Calculated properties

Task: estimate the vdW-DF-cx result for gamma′-tetracobalt nitride (ferromagnetic).
Answer: volume 10.1 Å³ per atom